## NiRh$_{3}$Ta$_{2}$ in C2, monoclinic
r2SCAN results
formation energy from the elements: -0.41 eV per atom

## Tl2MnSnBr6 in R-3
PET-OMat-S (machine-learned potential) results
formation energy from the elements: -0.96 eV per atom

## S$_{4}$SeSr$_{6}$Te in C2/m, monoclinic
LDA results
remark: doubtful: it includes the strain energy of another functional's geometry
formation energy from the elements: -2.29 eV per atom

## CrNb$_{2}$Ru in P4/mmm, tetragonal
mBEEF results
remark: doubtful: it includes the strain energy of another functional's geometry
formation energy from the elements: -0.18 eV per atom

## Ga7N3Sb4 in R3
r2SCAN results
formation energy from the elements: -0.07 eV per atom

## C$_{4}$HfNZr$_{4}$ in I4/mmm, tetragonal
HSE06 results
remark: doubtful: it includes the strain energy of another functional's geometry
formation energy from the elements: -1.22 eV per atom

## Hf$_{2}$Ir$_{3}$Mg in P4/mmm, tetragonal
r²SCAN-L results
remark: doubtful: it includes the strain energy of another functional's geometry
formation energy from the elements: -0.88 eV per atom

## Ge$_{4}$Ta$_{3}$Zr$_{2}$ in P2$_{1}$/c, monoclinic
optB86b-vdW results
remark: doubtful: it includes the strain energy of another functional's geometry
formation energy from the elements: -0.62 eV per atom